formula, symmetry, system, functional, result
TiCoSi4, R-3m, "Al substituting for Si (6-fold site), 1 in 16", DFT-HSE06, density of states within about 0.4 eV of the Fermi energy 0.264 states/eV per atom
monoclinic ordered Sn₀.₅Ge₀.₅Te (010), "Cm, monoclinic", film thickness 10.7 Å, DFT-r2SCAN, E_vac − E_VBM 4.81 eV
triclinic Mg₄ZnSTeSe₃, "P1, triclinic", -, DFT-PBEsol, theoretical band gap 2.19 eV
IrCo, I41/amd, -, DFT-r2SCAN, density of states within about 0.4 eV of the Fermi energy 1.111 states/eV per atom; spin polarization ratio near the Fermi energy -23.08 %; maximum spin magnetic moment on a single atom 1.830 Bohr magnetons